Simulation summary

crystal & space group & system & method & result \\
\hline
Co2Be & I4/mcm & (332) surface & DFT-PBEsol & work function 4.71 eV \\
tetragonal Mg₄Ni₂O₈Si & I4/mmm, tetragonal & - & r2SCAN+U & density 4.32 g/cm³; energy above competing phases 42 meV/atom \\
monoclinic BeF₇LiTi & Cm, monoclinic & - & r2SCAN+U & shear modulus 19 GPa; Young's modulus 44 GPa \\
monoclinic Mo₃N₁₅Sc₂Ti₇ & C2/m, monoclinic & spin polarization neglected & DFT (r2SCAN) & density 5.60 g/cm³; cohesive energy 6.31 eV/atom; states at Fermi level 0.178 per eV per atom \\
Mn3Zn2Ge5 & Amm2 & - & DFT (r2SCAN) & volume 17.9 Å³ per atom \\
AlO(NO3) & P63/m & (10-11) surface & DFT (r2SCAN) & surface energy 0.48 J/m² \\
KP3I4 & P-1 & - & r2SCAN+rVV10 & bulk modulus 12 GPa \\
ScSbSe2 & Pm & - & r2SCAN+rVV10 & volume 26.7 Å³ per atom \\
Sc2SbS5 & P-1 & - & r2SCAN+rVV10 & volume 22.5 Å³ per atom \\
orthorhombic AlCa₃Sb₄Sc & Pnma, orthorhombic & - & r2SCAN+rVV10 & magnetic moment 0.00 μB per atom \\
hexagonal CuLa₃S₅ & P6₃cm, hexagonal & - & rev-vdW-DF2 & formation energy -1.96 eV per atom \\
orthorhombic CaIrO₄ & Pbcn, orthorhombic & - & DFT (r2SCAN) & magnetic moment 0.00 μB per atom \\